First-principles data

When Li-B co-doped wurtzite ZnO with 4.17% Li and 4.17% B on the cation sites (relaxed lattice parameters and positions (zero stress), one Zn$_{44}$Li$_{2}$B$_{2}$O$_{48}$ SQS, no configurational averaging) is calculated with r²SCAN+rVV10, the average internal cell parameter u, in units of c is 0.3791.
We ran r²SCAN+rVV10 on wurtzite GaN with Lu on 33.3% of the cation sites ((0001) film at -2% biaxial strain, one quasi-random Ga32Lu16N48 cell) and found that its average internal cell parameter u, in units of c is 0.3784.